Within BEEF-vdW, orthorhombic BaCdPt (No. 63) is found to have a density of states within about 0.4 eV of the Fermi level of 0.441 states/eV per atom.
hexagonal CrIr5 (No. 189) was studied in HSE06 hybrid DFT, where its density of states within about 0.2 eV of the Fermi level equals 0.534 states/eV per atom.
Within DFT (PBEsol), tetragonal Ga2LaMn2 (No. 139) (remark: not the ground state) is found to have a transverse speed of sound in a polycrystal of 2.135 km/s and an elastic Debye temperature of 271.0 K.
Within PBEsol+D3, InAlSb2 (R3m) (remark: doubtful: it includes the strain energy of another functional's geometry) is found to have an energy relative to the P-4m2 structure of 6.17 meV/atom.
trigonal NTaV (No. 164) (keeping the TaNbN lattice) was studied in r2SCAN meta-GGA, where its resistivity times mean free path, ρλ (along c) equals 12.38 10⁻¹⁶ Ω m².
Within HSE06 hybrid DFT, rhombohedral LaMg2NbO6 (No. 146) is found to have a volume of 12 Å³ per atom.
Within r²SCAN+D3(BJ), trigonal Se6Ti2Zr (No. 164) ([1-100] axis strained uniaxially by -1.2%) is found to have a density of states within about 0.2 eV of the Fermi level of 0.163 states/eV per atom, an energy relative to the unstrained cell of 1.100 meV/atom and a uniaxial stress, positive in tension of -1.261 GPa.
Within SCAN, tetragonal BiCa2Na2Sb (No. 99) is found to have an electron effective mass of 0.45 electron masses.
Within DFT (PBEsol), triclinic Ag2BaHfS3Se (No. 1) is found to have a formation energy of -1.1 eV per atom.
Within PBE0+SOC, tetragonal Al2GeS (No. 122) (-1.5% biaxial strain parallel to (110), zero out-of-plane strain) is found to have a lowest optical phonon at the zone centre (negative if imaginary) of 96.54 cm⁻¹.
monoclinic GePb2S8Si (No. 12) was studied in HSE06 hybrid DFT, where its formation energy equals 0.0 eV per atom.
hexagonal Mo3Se8W (No. 187) ([11-20] axis strained uniaxially by -1.5%) was studied in PET-OMAD-S+D3(BJ) (machine-learned potential), where its volume equals 19 Å³ per atom.